Crystal, Space group, Case, Theory, Remark, Electron affinity [eV]
Bi4SSeTe4, C2/m, "sheet, 1 layer", LDA, -, 4.72
(110) zircon-type BiVO4 surface, -, 10.3 Å film, PBEsol, -, 5.19
(100) Te5Se surface, #5, 5.8 Å film, HSE06@PBE, -, 5.30
magnesium cobalt fluoride (MgCoF4), #65, "(010)-oriented surface, 6.6 Å film", PBE, -, 4.80
(110) zinc-blende SnGe surface, -, "11.0 Å film, hydrogen-capped", r2SCAN+rVV10, -, 4.00
Sn3GeO4, #4, "ultrathin sheet, 2 layers", PBE0@PBE, doubtful, 2.37
GeSSe, #156, "ultrathin sheet, 3 layers", r2SCAN, doubtful: the smearing may have much effect on the result, 6.24
BiSbSTe2, -, sheet, AM05, -, 4.31